Calculations on Cu$_3$Bi [Pm-3m] with HSE06 hybrid DFT yield a calculated band gap of 0.00 eV.
Calculations on Ba$_2$GeSi$_2$ [C2/m] with HSE06 hybrid DFT yield a calculated band gap of 0.00 eV.
Calculations on Al$_4$GeO$_8$ [C2/m] with HSE06 hybrid DFT yield a calculated band gap of 5.95 eV.
Calculations on cesium tetrachlorochromate(II) [I4/mmm] with HSE06 hybrid DFT yield a calculated band gap of 0.96 eV.
With HSE06 hybrid DFT, we obtain for CsKCoBr$_4$ [P2$_1$/m] a calculated band gap of 4.19 eV.
Calculations on zirconium diselenide [P2$_1$/m] with HSE06 hybrid DFT yield a calculated band gap of 1.29 eV. Experiment gives ZrSe2 (phase not stated) a band gap of 1.2 eV (single crystal, 298 K, indirect, E perpendicular to c, optical transmission).
With r2SCAN+rVV10, we obtain for KHI [R3m] a calculated band gap of 4.99 eV.
Calculations on CdI [P-3m1] with HSE06 hybrid DFT yield a calculated band gap of 2.55 eV.
With HSE06 hybrid DFT, we obtain for La3EuO4Cl4 [Pmm2] a calculated band gap of 2.72 eV.
Calculations on RbSiAsS$_4$ [P2$_1$/m] with HSE06 hybrid DFT yield a calculated band gap of 2.92 eV.
Calculations on Rb3CoRh2S6 [C2/m] with HSE06 hybrid DFT yield a calculated band gap of 2.33 eV.
Calculations on Ra$_2$LaPaO$_6$ [C2/m] with r2SCAN meta-GGA yield a calculated band gap of 3.71 eV.